First-principles data

| Formula | Symmetry | System | Theory | Electron affinity [eV] | lab value |
|---|---|---|---|---|---|
| TlI | Cmcm | sheet, 1 layer | r2SCAN meta-GGA | 2.17 | TlI (Cmcm): electron affinity 3 eV |
| CdO | - | thin (001)-oriented layer, ca. 12 Å thick, outermost cadmium exchanged for strontium | DFT (PBEsol) | 2.34 | - |
| rhombohedral SnPbSSe | No. 160 | (11-20) face, slab thickness = 8.5 Å | DFT (PBE) | 3.45 | - |
| monoclinic SnHfO4 | No. 14 | (001) face, slab thickness = 10.7 Å | DFT (PBEsol) | 4.36 | - |